formula  system  method  remark  result
amorphous oxide with a metal composition of In:Ga:Zn = 3:2:1  O atom (bonded to 2 In and 1 Ga at 2.00 to 2.18 Å), defect-free, melt-quenched sample 8  r2SCAN with semicore states  such values missed their lab check; a learned potential made the glass  nuclear quadrupole coupling constant C_Q of ¹⁷O 4.93 MHz
amorphous In-Ga oxide (In:Ga = 2:1)  O atom (bonded to 3 In and 1 Ga; 2.70 Å from the defect) at an O vacancy holding one H (charge +1; as H on metal; the missing O was bonded to 1 In and 2 Ga; nearest metals Ga at 1.8 Å, Ga at 2.0 Å, In at 2.6 Å, In at 3.3 Å and In at 3.3 Å)  DFT (r2SCAN)  such values missed their lab check; a learned potential made the glass  nuclear quadrupole coupling constant C_Q of ¹⁷O -1.65 MHz; quadrupolar asymmetry parameter η_Q 0.53
amorphous oxide with a metal composition of In:Ga:Zn = 4:1:1  O atom (bonded to 1 In and 2 Zn; 2.97 Å from the defect) at an O vacancy (charge 0; the missing O was bonded to 2 In and 1 Ga; nearest metals In at 1.3 Å, In at 1.9 Å, Ga at 2.6 Å, Zn at 3.1 Å and In at 3.9 Å)  LAK on r2SCAN geometries  such values missed their lab check; a learned potential made the glass  nuclear quadrupole coupling constant C_Q of ¹⁷O 4.38 MHz
amorphous ternary oxide containing indium and zinc in a mole ratio of 1 to 2  O atom (bonded to 1 In and 3 Zn at 1.89 to 2.20 Å), defect-free, melt-quenched sample 4  r2SCAN with semicore states  such values missed their lab check; a learned potential made the glass; the sign means little, as η is near 1  nuclear quadrupole coupling constant C_Q of ¹⁷O 1.23 MHz
amorphous ternary oxide containing indium and gallium in a mole ratio of 3 to 1  O atom (bonded to 3 In and 1 Ga; 2.66 Å from the defect) at an O vacancy holding two H (charge 0; as two H on metals; the missing O was bonded to 2 In and 2 Ga; nearest metals Ga at 1.8 Å, In at 2.3 Å, Ga at 2.5 Å, In at 2.6 Å and Ga at 3.5 Å)  LAK on r2SCAN geometries  such values missed their lab check; a learned potential made the glass  nuclear quadrupole coupling constant C_Q of ¹⁷O -3.98 MHz
amorphous ternary oxide containing indium and zinc in a mole ratio of 5 to 1  O atom (bonded to 1 In and 3 Zn; 3.11 Å from the defect) at an O vacancy (charge 0; the missing O was bonded to 2 In and 1 Zn; nearest metals In at 1.2 Å, In at 2.1 Å, Zn at 2.2 Å, Zn at 3.1 Å and In at 3.4 Å)  DFT (r2SCAN)  such values missed their lab check; a learned potential made the glass  nuclear quadrupole coupling constant C_Q of ¹⁷O -3.48 MHz; quadrupolar asymmetry parameter η_Q 0.55
amorphous ternary oxide containing gallium and zinc in a mole ratio of 5 to 1  O atom (bonded to 3 Ga; 3.04 Å from the defect) at interstitial H (charge -1; as H on metal; nearest metals Ga at 1.7 Å, Ga at 1.8 Å, Ga at 2.8 Å, Ga at 3.0 Å and Ga at 3.6 Å)  HSE06 on r2SCAN geometries  such values missed their lab check; a learned potential made the glass; usually not the lowest form at this charge; includes a lasting rearrangement of the glass  nuclear quadrupole coupling constant C_Q of ¹⁷O 5.11 MHz
amorphous oxide with a metal composition of In:Ga:Zn = 10:1:1  O atom (neighbours Ga at 1.88 Å (which has 4 O), In at 2.05 Å (5 O), In at 2.14 Å (3 O); 2.66 Å from the defect) at an O vacancy with one H 2.3 Å away (charge -1; as H on metal; the missing O was bonded to 3 In; the metals nearest to the vacant site are In at 1.5 Å, In at 1.9 Å, In at 2.3 Å, In at 3.1 Å and In at 3.5 Å)  LAK on r2SCAN geometries  such values missed their lab check; a learned potential made the glass; it may ionize in a larger cell; metals trap two of the electrons, and in HSE06 such forms are almost never as stable as charge +1  nuclear quadrupole coupling constant C_Q of ¹⁷O 5.77 MHz; quadrupolar asymmetry parameter η_Q 0.36
amorphous In-Zn oxide (In:Zn = 1:5)  O atom (bonded to 1 In and 3 Zn; to 2 In and 3 Zn without the defect; 2.66 Å from the defect) at an O vacancy holding one H (charge +1; as H on metal; the missing O was bonded to 4 Zn; nearest metals Zn at 1.9 Å, Zn at 1.9 Å, Zn at 2.1 Å, Zn at 2.6 Å and Zn at 3.2 Å)  LAK on r2SCAN geometries  such values missed their lab check; a learned potential made the glass  nuclear quadrupole coupling constant C_Q of ¹⁷O 1.25 MHz
amorphous oxide with a metal composition of In:Ga:Zn = 1:4:1  O atom (bonded to 2 Ga and 1 Zn; 3.90 Å from the defect) at an O vacancy holding one H (charge -1; as H on metal; the missing O was bonded to 1 In, 1 Ga and 1 Zn; nearest metals Ga at 1.7 Å, In at 2.0 Å, Zn at 2.2 Å, Ga at 3.2 Å and Ga at 3.7 Å)  DFT (r2SCAN)  such values missed their lab check; a learned potential made the glass; metals trap two of the electrons, and in HSE06 such forms are almost never as stable as charge +1  nuclear quadrupole coupling constant C_Q of ¹⁷O 6.13 MHz; quadrupolar asymmetry parameter η_Q 0.83
amorphous ternary oxide containing indium and zinc in a mole ratio of 2 to 1  O atom (bonded to 4 In; 3.96 Å from the defect) at an O vacancy (charge 0; the missing O was bonded to 3 In; nearest metals In at 1.6 Å, In at 2.0 Å, In at 2.4 Å, Zn at 3.1 Å and In at 3.5 Å)  HSE06 on r2SCAN geometries  such values missed their lab check; a learned potential made the glass  nuclear quadrupole coupling constant C_Q of ¹⁷O -2.69 MHz
amorphous-phase In2O3  O atom (bonded to 3 In at 2.13 to 2.26 Å), defect-free, melt-quenched sample 5  r2SCAN with semicore states  such values missed their lab check; a learned potential made the glass; the sign means little, as η is near 1  nuclear quadrupole coupling constant C_Q of ¹⁷O 2.97 MHz
amorphous oxide with a metal composition of In:Ga:Zn = 5:1:3  O atom (bonded to 2 In and 1 Ga; 3.22 Å from the defect) at an O vacancy holding one H (charge +1; as H on metal; the missing O was bonded to 4 In; nearest metals In at 2.0 Å, In at 2.0 Å, In at 2.3 Å, In at 3.6 Å and In at 3.6 Å)  HSE06 on r2SCAN geometries  such values missed their lab check; a learned potential made the glass  nuclear quadrupole coupling constant C_Q of ¹⁷O 4.88 MHz
amorphous ternary oxide containing gallium and zinc in a mole ratio of 1 to 1  O atom (bonded to 2 Ga and 2 Zn at 1.90 to 2.14 Å), defect-free, melt-quenched sample 7  r2SCAN with semicore states  such values missed their lab check; a learned potential made the glass  nuclear quadrupole coupling constant C_Q of ¹⁷O 2.63 MHz
amorphous ternary oxide containing gallium and zinc in a mole ratio of 2 to 1  O atom (bonded to 2 Ga and 2 Zn; 3.87 Å from the defect) at interstitial H (charge +1; as a hydroxyl; nearest metals Ga at 2.3 Å, Ga at 2.6 Å, Ga at 2.7 Å, Ga at 3.1 Å and Ga at 3.3 Å)  LAK on r2SCAN geometries  such values missed their lab check; a learned potential made the glass; includes a lasting rearrangement of the glass  nuclear quadrupole coupling constant C_Q of ¹⁷O 3.29 MHz
amorphous In-Ga-Zn oxide (In:Ga:Zn = 3:1:1)  O atom (bonded to 1 In and 1 Ga at 1.81 to 2.04 Å), defect-free, quenched sample 8  r2SCAN with semicore states  such values missed their lab check; a learned potential made the glass  nuclear quadrupole coupling constant C_Q of ¹⁷O 5.11 MHz
amorphous oxide with a metal composition of In:Ga:Zn = 2:1:3  O atom (bonded to 3 In and 1 Zn; 3.37 Å from the defect) at interstitial H (charge -1; as H on metal; nearest metals Zn at 1.7 Å, Ga at 1.8 Å, In at 2.6 Å, Ga at 3.0 Å and Zn at 3.0 Å)  HSE06 on r2SCAN geometries  such values missed their lab check; a learned potential made the glass; usually not the lowest form at this charge; the sign means little, as η is near 1  nuclear quadrupole coupling constant C_Q of ¹⁷O -2.18 MHz
amorphous oxide with a metal composition of In:Ga:Zn = 4:2:3  O atom (bonded to 2 In and 2 Zn; 2.70 Å from the defect) at an O vacancy holding one H (charge -1; as H on metal; the missing O was bonded to 2 In and 2 Zn; nearest metals In at 1.7 Å, In at 2.1 Å, Zn at 2.3 Å, Zn at 2.3 Å and In at 3.2 Å)  DFT (r2SCAN)  such values missed their lab check; a learned potential made the glass; metals trap two of the electrons, and in HSE06 such forms are almost never as stable as charge +1  nuclear quadrupole coupling constant C_Q of ¹⁷O 2.72 MHz; quadrupolar asymmetry parameter η_Q 0.65
amorphous In-Ga-Zn oxide (In:Ga:Zn = 1:3:6)  O atom (bonded to 2 In and 2 Zn; 3.22 Å from the defect) at interstitial H (charge +1; as a hydroxyl; nearest metals Zn at 2.4 Å, Zn at 2.4 Å, Zn at 2.5 Å, Ga at 2.6 Å and Zn at 2.6 Å)  HSE06 on r2SCAN geometries  such values missed their lab check; a learned potential made the glass  nuclear quadrupole coupling constant C_Q of ¹⁷O -3.23 MHz
amorphous-phase Ga2O3  O atom (bonded to 3 Ga at 1.79 to 1.97 Å), defect-free, melt-quenched sample 8  LAK on r2SCAN geometries  such values missed their lab check; a learned potential made the glass  nuclear quadrupole coupling constant C_Q of ¹⁷O 2.84 MHz
amorphous ternary oxide containing gallium and zinc in a mole ratio of 1 to 2  O atom (bonded to 1 Ga and 2 Zn; to 1 Ga and 3 Zn without the defect; 1.72 Å from the defect) at interstitial H (charge -1; as a hydroxyl; nearest metals Ga at 2.5 Å, Zn at 2.6 Å, Zn at 2.7 Å, Zn at 2.8 Å and Ga at 2.8 Å)  HSE06 on r2SCAN geometries  such values missed their lab check; a learned potential made the glass; metals trap two of the electrons, and in HSE06 such forms are almost never as stable as charge +1; the sign means little, as η is near 1  nuclear quadrupole coupling constant C_Q of ¹⁷O -4.05 MHz
amorphous oxide with a metal composition of In:Ga:Zn = 1:2:1  O atom (bonded to 2 In and 2 Zn at 1.96 to 2.22 Å), defect-free, melt-quenched sample 7  r2SCAN with semicore states  such values missed their lab check; a learned potential made the glass  nuclear quadrupole coupling constant C_Q of ¹⁷O -1.88 MHz
amorphous oxide with a metal composition of In:Ga:Zn = 2:3:1  O atom (bonded to 4 In; 3.64 Å from the defect) at an O vacancy (charge 0; the missing O was bonded to 2 In, 1 Ga and 1 Zn; nearest metals Zn at 1.6 Å, Ga at 1.7 Å, In at 2.4 Å, In at 2.6 Å and In at 3.5 Å)  HSE06 on r2SCAN geometries  such values missed their lab check; a learned potential made the glass; the sign means little, as η is near 1  nuclear quadrupole coupling constant C_Q of ¹⁷O 1.65 MHz
a-InGaZnO4 (cooling rate 3 K/ps)  O atom (bonded to 2 In, 1 Ga and 1 Zn at 1.97 to 2.12 Å), defect-free, melt-quenched sample 6  LAK on r2SCAN geometries  such values missed their lab check; a learned potential made the glass  nuclear quadrupole coupling constant C_Q of ¹⁷O -1.70 MHz